Simulation summary

rSCAN gives PdPtGe2 [Pmn21] a density of states within about 0.2 eV of the Fermi level of 0.264 states/eV per atom.
GGA-PBE gives Mn2 Pd1 Zn1 [P4/mmm] ((001) biaxial strain, ε = +1.2%) (remark: not the ground state) a density of states within about 0.2 eV of the Fermi level of 0.617 states/eV per atom, a mean Fermi velocity of 4.522 10⁵ m/s, a spin polarisation near the Fermi level of -39.25 %, a largest spin moment on one atom of 3.662 μB, an energy relative to the unstrained cell of 0.862 meV/atom and a mean in-plane stress, positive in tension of 0.993 GPa.
GGA-PBEsol gives Ca1 Ge4 Ni4 Zr1 [C2/m] ((100) biaxial strain, ε = +0.5%) a density of states within about 0.2 eV of the Fermi level of 0.686 states/eV per atom, an energy relative to the unstrained cell of 0.227 meV/atom and a mean in-plane stress, positive in tension of 0.696 GPa.
GGA-PBEsol predicts that Nb1 O4 V1 [Cmmm] has a density of states within about 0.2 eV of the Fermi level of 0.564 states/eV per atom, a spin polarisation near the Fermi level of 82.53 % and a largest spin moment on one atom of 1.482 μB.
GGA-PBEsol predicts that VTaO4 [Cmmm] (at 10 GPa) has a density of states within about 0.2 eV of the Fermi level of 0.551 states/eV per atom, a spin polarisation near the Fermi level of 86.37 % and a largest spin moment on one atom of 1.608 μB.
GGA-PBEsol gives Co3 Pt1 Si4 [R3] a density of states within about 0.2 eV of the Fermi level of 0.438 states/eV per atom.
GGA-PBEsol predicts that HfTa4C5 [C2/m] (-2.4% uniaxial strain along [010], other dimensions held) has a density of states within about 0.2 eV of the Fermi level of 0.266 states/eV per atom, an energy relative to the unstrained cell of 13.23 meV/atom and a uniaxial stress, positive in tension of -16.12 GPa.
GGA-PBEsol gives Pt5 Si1 Tl1 [P4/mmm] (ε_biax = +2.25% in the (001) plane, all other strains zero) a density of states within about 0.2 eV of the Fermi level of 0.526 states/eV per atom, an energy relative to the unstrained cell of 23.19 meV/atom and a mean in-plane stress, positive in tension of 9.747 GPa.
GGA-PBEsol predicts that CoPt2NiGe4 [Pm] (+1.6% uniaxial strain along [100], other dimensions held) has a density of states within about 0.2 eV of the Fermi level of 0.361 states/eV per atom, an energy relative to the unstrained cell of 2.792 meV/atom and a uniaxial stress, positive in tension of 3.883 GPa.
GGA-PBEsol gives Re1 W7 [P-4m2] (remark: doubtful) a density of states within about 0.2 eV of the Fermi level of 0.538 states/eV per atom.
revTPSS gives C1 Ge2 Nb1 Si2 [P3m1] a density of states within about 0.2 eV of the Fermi level of 0.404 states/eV per atom.
optB86b-vdW gives La1 Ru3 Si2 [P6/mmm] a density of states within about 0.2 eV of the Fermi level of 0.882 states/eV per atom.